Computed values

compound & case & theory & remark & result \\
\hline
LaScO3(100) covered by Al3Sc(111) & - & r2SCAN+rVV10 with HSE06 band edges & - & ΦBn 1.89 eV \\
Bi2Te3 on InSe & - & r2SCAN+rVV10 with HSE06 band edges & this method failed a lab check: barrier for holes & valence band offset (InSe relative to Bi2Te3) -0.809 eV \\
YF3(111) covered by K(110) & - & r2SCAN+rVV10 & this method failed its lab check & interfacial cleavage energy 0.42 J/m^2; work of adhesion Wad (at most 2γ_metal) 0.26 J/m^2; θc 0 deg \\
CdSe0.4375S0.5625–Hg0.6875Mg0.3125S0.6875Se0.3125 heterointerface, pseudomorphic on InP(001) & - & HSE06 with spin–orbit coupling & - & conduction band offset (Hg0.6875Mg0.3125S0.6875Se0.3125 relative to CdSe0.4375S0.5625) -0.463 eV; valence band offset (CdSe0.4375S0.5625 relative to Hg0.6875Mg0.3125S0.6875Se0.3125) -0.131 eV; calculated Eg(CdS0.5625Se0.4375) 1.697 eV; calculated Eg(Hg0.6875Mg0.3125S0.6875Se0.3125) 1.102 eV \\
Ge–AlP0.3125As0.6875 heterointerface, pseudomorphic on ZnSe(110) & - & HSE06 with spin–orbit coupling & - & valence band offset (Ge relative to AlP0.3125As0.6875) 1.363 eV; calculated Eg(Ge) 0.713 eV; calculated Eg(AlAs0.6875P0.3125) 1.985 eV \\
Ca0.5Ba0.5ZrO3–SrHfO3 heterointerface, pseudomorphic on KTaO3(001) & - & a dielectric-dependent hybrid with spin–orbit coupling & this method failed a lab check: barrier for electrons & conduction band offset (SrHfO3 relative to Ca0.5Ba0.5ZrO3) 0.872 eV \\
WP2 contact on AlGaN2(0001) & - & r2SCAN meta-GGA & - & interface energy 2.06 J/m^2 \\
Fm-3m Rb2O(111) on Pn-3m SiC2N4(111) & - & r2SCAN+rVV10 & - & minimum distance across the interface d_min 1.58 Å \\
Cd(0001) on CaMoO4(001) (scheelite structure) & - & r2SCAN+rVV10 with HSE06 band edges & - & ΦBn 0.52 eV \\
ScPt3(100) [Pm-3m]/Cu2CdSiS4(010) [Pmn2_1] & - & r2SCAN+rVV10 & this method failed a lab check: work of separation & work of separation (WoS) 1.46 J/m^2 \\
SrHfO3(010) [Pnma]/IrAs3(100) [Im-3] interface & - & r2SCAN+rVV10 with HSE06 band edges & - & valence band offset (SrHfO3 relative to IrAs3) -3.71 eV; conduction band offset (SrHfO3 relative to IrAs3) 1.30 eV \\
AlInAs2(112) [P-4m2] [zincblende (110)]/AlInP2(100) [P-4m2] [zincblende (110)], lattice match 3 & - & r2SCAN+rVV10 & - & interfacial separation energy per unit area 1.94 J/m^2; closest atomic contact across the interface 2.37 Å; dipole at the interface -0.18 eV \\
Zr5Te6(11-20) [P-3m1]/Ba2ZnAs2(010) [Ibam] & - & r2SCAN+rVV10 & this method failed a lab check: work of separation & work of separation (WoS) 0.83 J/m^2 \\
GaSb(110) [F-43m]/Ta3N5(001) [Cmcm] interface & - & r2SCAN+rVV10 with HSE06 band edges & - & valence band offset (GaSb relative to Ta3N5) 1.20 eV; conduction band offset (GaSb relative to Ta3N5) -0.42 eV \\
Os(0001) on Ta-ended Ta2B(001) (CuAl2 structure) & - & r2SCAN+rVV10 & - & interfacial cleavage energy 6.02 J/m^2; work of adhesion Wad (at most 2γ_metal) 6.02 J/m^2; θc 49 deg; interfacial separation 2.28 Å \\
Hf5Si3 contact on 3C-SiC(110) & - & r2SCAN with HSE06 band edges & this method failed its lab check & ΦBn 0.79 eV; ΦBp 1.44 eV \\
Ta3B4 contact on Si(110) & - & r2SCAN with HSE06 band edges & this method failed its lab check & ΦBn 0.50 eV; ΦBp 0.62 eV \\
AlP(110) [F-43m]/Ag2GeS3(100) [Cmc2_1] interface & - & r2SCAN+rVV10 with HSE06 band edges & - & valence band offset (AlP relative to Ag2GeS3) 0.04 eV; conduction band offset (AlP relative to Ag2GeS3) 0.68 eV \\
crystalline Mo3WN4 on top of a-HfO2 & - & r2SCAN with HSE06 band edges & a learned potential made the glass; doubtful & ΦBp 3.68 eV \\
P63/mmc C(0001) on R-3m NaInS2(10-14) & - & r2SCAN+rVV10 & - & minimum distance across the interface d_min 3.48 Å; interfacial dipole energy -0.34 eV \\
C in place of As at the interface of Pt(001) on GaAs(001) & 1.56×10¹⁴ per cm² & r2SCAN meta-GGA & an idealized interface; this method failed its lab check on Si and Ge & E_seg (relative to bulk GaAs) -0.71 eV; ΔΦBn (doped − undoped) 0.15 eV \\
BeAu contact on AlGaSb2(001) & - & r2SCAN with HSE06 band edges & this method failed its lab check & ΦBn 0.54 eV; ΦBp 0.31 eV \\
NaCl(110) covered by Ir(001) & - & r2SCAN+rVV10 & this method failed a lab check: a work of adhesion's change between two substrates & interfacial cleavage energy 0.84 J/m^2; work of adhesion Wad (at most 2γ_metal) 0.84 J/m^2; θc 140 deg \\
Al3Sc(111) on Sn-ended Ti2SnC(0001) (211 MAX structure) & - & r2SCAN+rVV10 & - & interfacial cleavage energy 1.82 J/m^2; work of adhesion Wad (at most 2γ_metal) 1.82 J/m^2; θc 78 deg; interfacial separation 2.63 Å \\
a-SiO2 on GaSb & - & r2SCAN meta-GGA & a learned potential made the glass; this method failed its lab check & dielectric layer mass density 2.308 g/cm³; ε∞ of the gate dielectric 2.179 \\
amorphous Si0.6Sr0.4O0.97N0.42 on InGaSb2 & - & r2SCAN with hybrid band edges & a learned potential made the glass; this method failed its lab check & CBO (barrier for electrons) 3.339 eV; VBO (barrier for holes) 2.367 eV \\
WIr3 on ZnO(0001) & - & r2SCAN meta-GGA & - & interface energy 2.39 J/m^2 \\
Pnma Sr3GeO(100) on P21/m ZrS3(001) & - & r2SCAN+rVV10 & - & work of separation (WoS) 1.37 J/m^2; minimum distance across the interface d_min 2.83 Å; interfacial dipole energy -3.30 eV \\
NiSi contact on Si(111), with Ag segregated at the interface & - & r2SCAN with HSE06 band edges & this method failed its lab check & ΦBn 0.55 eV; ΦBp 0.57 eV \\
vertical In2Se3-down/In2Se3-up heterostructure of monolayers & - & r2SCAN+rVV10 with HSE06 band edges & unreliable, as it has next to no gap & conduction band offset (In2Se3-down relative to In2Se3-up) 1.236 eV \\
a-Si0.9Lu0.1O1.95 on GaN & - & r2SCAN meta-GGA & a learned potential made the glass & dielectric layer mass density 2.754 g/cm³; ε∞ of the gate dielectric 2.205 \\
Al2TiO5(010) [Cmcm]/ZnSe(110) [F-43m] & - & r2SCAN+rVV10 & - & work of separation (WoS) 0.37 J/m^2; minimum distance across the interface d_min 2.09 Å; interfacial dipole energy 0.33 eV \\